Q: What does DFT (r2SCAN) give for Al2Ga4SbPAs4 (space group C2) (remark: doubtful: it includes the strain energy of another functional's geometry)?
A: The ΔE_mix vs. C2 Ga2AlPAs2 and C2 Ga2AlSbAs2 is 2.095 meV/atom.